Simulation summary

According to r²SCAN, Y3Sb (space group No. 86) has an atomic volume of 30 Å^3/atom.
At the BEEF-vdW level, YPt (space group P63/mmc) shows a magnetic moment per atom of 0.0 Bohr magnetons per atom.
At the vdW-DF-cx level, As2S3 (space group R-3m) shows a magnetic moment per atom of 0.0 Bohr magnetons per atom.
According to r²SCAN, Hf6Ta3Sn4C6 (space group P63/mmc) has an atomic volume of 16 Å^3/atom.
According to r²SCAN+rVV10, K24Hg4BiAsTe10 (space group No. 160) has an enthalpy of formation of -1.0 eV/atom.
At the DD-r²SCANH level, chopinite Mg3(PO4)2 (space group P21/c) shows a smallest vertical gap relative to the band gap Eg, both from DD-r2SCANH of 0.00 eV.
At the r²SCAN level, CsSc4Zr3N8 (space group No. 166) shows a modulus of rigidity (G) of 112 GPa and an E-modulus of 278 GPa.
At the r²SCAN+U level, LiY7Ni7TiF40 (space group P1) shows an enthalpy of formation of -3.5 eV/atom.
According to r²SCAN, a (100)-oriented surface of TaSiAs (space group No. 62) has an E_vac − EF of 4.9 eV.
At the PBEsol, with faces that a learned potential relaxed and DFT didn't level, B-tantalum pentoxide shows a 5 nm particle formation energy from slabs optimized with a machine learning potential rather than DFT of -2.764 eV/atom.
According to r²SCANh, Ag16PdTa15O47F (space group No. 1) has an atomic volume of 12 Å^3/atom.
At the r²SCAN level, BaSrLa6Sc4Mg4Ge8H6 (space group No. 99) shows a magnetic moment per atom of 0.0 Bohr magnetons per atom.